{"formula": "decomposition of chemisorbed or physisorbed SiCl3I to surface-bound SiCl3 and I on Co/Si-terminated CoSi(100)", "xc": "rev-vdW-DF2", "remark": "this method missed its lab check", "activation energy (E_a) relative to the adsorbed reactant state [eV]": 0.13, "E_TS relative to the gas-phase reactant [eV]": -0.90}
{"formula": "the intermediate in the aqueous cleavage of the Si-O bond of Si(C3H7)(OH)2-OSiH3 (a cluster model of a low-k film or a silane's monolayer) by F⁻", "case": "3 further explicit waters, etchant at 1 mol/L, associative path; at this point: adduct", "xc": "B3LYP-D4/C-PCM", "interatomic distance r(Si-O) for the bond to the departing group [Å]": 1.733, "d(Si–F) of the new bond [Å]": 1.854, "∠(new ligand–central atom–leaving group) [°]": 172}
{"formula": "Cl replacing Ni at the (111) twin boundary in NiSi with the MnP structure", "case": "substituting on the most open Ni site, one solute atom per 1.14 nm²", "xc": "r2SCAN", "remark": "not checked against measurements", "solute segregation energy, referenced to a substitutional site in bulk NiSi (negative values favour segregation) [eV]": -1.81}
{"formula": "amorphous multicomponent oxide with In, Ga and Zn cations in a mole ratio of 3:1:2", "case": "O atom (bonded to 2 In and 1 Zn; 3.09 Å from the defect) at an O vacancy holding two H (charge +2; as one H on metal and a hydroxyl; the missing O was bonded to 4 In; nearest metals In at 2.0 Å, In at 2.2 Å, In at 2.3 Å, In at 2.5 Å and Ga at 3.5 Å)", "xc": "HSE06 on r²SCAN geometries", "remark": "such values missed their lab check; a learned potential made the glass; includes a lasting rearrangement of the glass", "¹⁷O quadrupolar coupling constant C_Q [MHz]": 5.54}